DFT results

[MACE-MPA-0 (machine-learned potential)] Ni2CoAl4 in P4/mmm, No. 123 (remark: without LO-TO splitting): maximum zone-center phonon frequency (no LO-TO splitting) = 353 cm^-1
[MACE-MPA-0 (machine-learned potential)] ZrPt3Ge2Si2 in Pm, No. 6 (remark: without LO-TO splitting): maximum zone-center phonon frequency (no LO-TO splitting) = 339 cm^-1